{"compound": "PtSe2", "space_group": "#166", "method": "r2SCAN", "E_f [eV atom⁻¹]": -0.46}